Calculated properties

1. BaPtGe (210) surface (P2₁3): DFT (PBE) work function φ 3.13 eV
2. KNaO₂ (P6₃/mmc): DFT (r2SCAN) volumetric mass density 2.56 g cm⁻³, energy above the lowest-energy combination of other phases 5 meV/atom, cohesive energy of the solid 3.09 eV/atom
3. crystal of GaSb with beryllium doping of 10^19.2 per cm³, thermally annealed at 400 °C following 500 °C growth at anion share 0.8 under hydrogen at 10^−1 bar: VASP (PBEsol) log10 of the free hole concentration p in cm⁻³ 19.24, EA − EV 0.0100 eV, log₁₀ of the solubility C_sol in cm⁻³ 20.32, supersaturation Δμ -0.441 eV
4. Mo₅P₄S (Amm2): DFT (r2SCAN) ΔEf -0.65 eV/atom
5. CaAgP3O9 (P-1): DD-r2SCANH with spin-orbit coupling Eg^dir − Eg (DD-r2SCANH) 0.16 eV
6. Tl3TaS4 (I-43m), (110) surface: HSE06, with the vacuum from r2SCAN+rVV10 HSE06 ionization potential of the most stable surface 5.90 eV, electron affinity χ calculated with HSE06 2.67 eV
7. RbAlMo₂O₈ (P3̄m1): DFT (r2SCAN) volume 16.7 Å^3/atom
8. CsPaO3 (Pm-3m), (210) surface: r2SCAN+rVV10 specific surface energy 1.11 J m-2